Calculated properties

crystal, symmetry, case, theory, energy relative to the unstrained structure [meV atom⁻¹], uniaxial stress σ (positive in tension) [GPa]
cubic ordered PbTe₀.₂₅Se₀.₇₅, Pm3̄m, "ε_[111] = -3.6%, uniaxial", GGA-PBE, 5.726, -1.468